Calculated properties

Task: estimate the r2SCAN+rVV10//rev-vdW-DF2 result for SiHI2 adsorbed on Si-terminated TaSi2(10-12) precovered with 9.2 Cl per nm² (periodic surface cell of 1.53 square nanometres) (remark: the same calculation in rev-vdW-DF2 missed its lab check on clean surfaces; the surface itself rearranges; the layer rearranges into a higher form than its reference, and a lower one may exist; an adsorbed state may be short-lived; the layer has a lower arrangement that the search missed; may include a further rebuilding of the surface; the layer is metastable).
Answer: adsorption energy difference from the bare surface (positive if weaker) 1.78 eV

Q: What does binary-encounter-Bethe (BEB) theory on G0W0 levels//ωB97X-D3(BJ) give for gaseous Sn(OtBu) (name: (tert-butoxo)tin) (remark: not checked against measurements)?
A: The total electron-impact ionization cross section Q_ion(8 eV) is 0.464 Å², the total electron-impact ionization cross section Q_ion(10 eV) is 1.05 Å², the total electron-impact ionization cross section Q_ion(12 eV) is 1.93 Å², the total electron-impact ionization cross section Q_ion(15 eV) is 3.95 Å², the total electron-impact ionization cross section Q_ion(20 eV) is 8.06 Å² and the total electron-impact ionization cross section Q_ion(30 eV) is 13.5 Å².

Task: estimate the HSE06 on r2SCAN+rVV10 geometries result for wurtzite Zn0.67Mg0.33O doped with Li on 8.33% of cation sites and charge-compensated by vacancies on 4.17% of the O sites (stress-free, single Zn28Mg16Li4O46 special quasirandom structure, lowest-barrier path found without constraints for polarization reversal in 48 formula units).
Answer: calculated energy band gap (at the transition state) 3.08 eV

Task: estimate the r2SCAN result for a pair made of a substitutional silicon impurity at the hafnium site and a substitutional silicon impurity at the hafnium site in o-hafnia [Pca21] (charge -2, C1 symmetry, local vibrational mode: the 5th highest of 7) (remark: its lab check passed, but had no case like this; may lie within the host's longitudinal optical band).
Answer: harmonic vibrational frequency 816 cm⁻¹, harmonic vibrational frequency ω after ²⁸Si-to-³⁰Si isotopic substitution of the defect's two Si atoms 814 cm⁻¹ and vibrational frequency in the harmonic approximation with one nearby O labelled as ¹⁸O rather than ¹⁶O 811 cm⁻¹

Q: What does PBEsol on r2SCAN geometries give for an added Rh atom in a-As2Se3 (q = +1 e, averaged over the simulation cells) (remark: the same calculation in r2SCAN missed its lab check; a learned potential made the glass; the guest binds to a flaw of the glass in some cells; a lower path may be missing)?
A: The barrier for 10 Å migration out of its deepest site is 1.52 eV.

Task: estimate the r2SCAN+rVV10 + transition-state theory with a kT/h prefactor result for O vacancy in the vicinity of the a-SiO2/a-HfO2 interface (model no. 2) (1.0 Å into the amorphous HfO2 from interface 1, total charge 0, reaction: the O vacancy + H2 → 2 H on its cations) (remark: one path at one site in one model; the H2 is bound to the site; not checked against measurements).
Answer: log10 of the ZPE-corrected reverse rate constant in s⁻¹ at 125 °C -3.9 and log10 of the ZPE-corrected reverse rate constant in s⁻¹ at 400 °C 3.2

Task: estimate the r2SCAN+rVV10 result for the reaction P=O + HCl → P(Cl)-OH of one molecule with one P=O bond in amorphous Si28B6P4O75 (BPSG, 3 B : 2 P : 14 Si) (at one 1.45 Å bond picked for a low transition state and for a low product, with the attacked P bonded to 4 O, and the double bond's O to 1 P, before the molecule comes) (remark: the glass is a bond-switching model).
Answer: Bader atomic charge Q of the attacked phosphorus centre 3.75 e and Bader atomic charge of O in the double bond -1.46 e

Task: estimate the HSE06 result for a pair made of the silicon vacancy and a hydrogen interstitial defect in β-silicon nitride (spin state with total moment 0 μB for defect charge +1 and 1 μB for defect charge 0, metastable form of the defect at charge 0) (remark: the same atoms are lower as another defect).
Answer: mass-weighted displacement ΔQ between charge states +1 and 0 1.63 amu^½ Å and maximum ionic displacement between the +1 and 0 charge states 0.31 Å